DFT results

Formula  Symmetry  Case  Method  Result
Ni₅Pt  Pmmm  -3% axial strain in the [001] direction  PET-OMat-S (machine-learned potential)  strain energy E_s 8.276 meV/atom; uniaxial stress (tension positive) -8.077 GPa
VSnPtSe6  P3m1  +1% uniaxial strain along [11-20]  rev-vdW-DF2  lattice parameter along the a axis 3.718 angstrom; length of lattice vector c 16.86 angstrom; crystallographic density D_x 6.852 g/cm³; mean nearest-neighbour distance 2.594 angstrom; minimum first-shell distance around V 2.550 angstrom; largest V–ligand distance in the first coordination shell 2.580 angstrom
Hg5ZnP2BiAs  Amm2  -  RPBE  calculated band gap 0.00 eV
Co₇Mn  P4/mmm  -  DFT-PBEsol  electronic DOS in a window of about ±0.2 eV centered on the Fermi energy 1.288 states/eV per atom; spin polarisation of the electronic states near the Fermi level -61.73 %; maximum local spin moment 2.801 μ_B